Computed values

According to TPSSh, AgCsTe in P4/nmm, no. 129 has a volume of 36 Å³/atom.
At the r2SCAN level, CrCuGa2Rh4 in P4/mmm, no. 123 (pressurized to 10 GPa) shows a volume of 13 Å³/atom.